First-principles data

Q: What does r²SCAN+rVV10 give for Y₄C₅(010) grown on zinc monoantimonide (001)?
A: The shortest distance across the interface is 2.03 Å.

Task: estimate the r²SCAN+rVV10 result for molybdenum(100) grown on Cu₂MgSiS₄(110).
Answer: shortest distance across the interface 2.38 Å and interface dipole barrier -0.269 eV

Q: What does r²SCAN+rVV10 give for Im-3m Ta(110) on P-1 Ca2V2O7(001)?
A: The shortest distance across the interface is 2.00 Å and the interface dipole barrier is -0.478 eV.

Q: What does r²SCAN+rVV10 give for platinum diselenide (0001) grown on antimony telluride (0001)?
A: The shortest distance across the interface is 3.51 Å and the interface dipole barrier is 0.242 eV.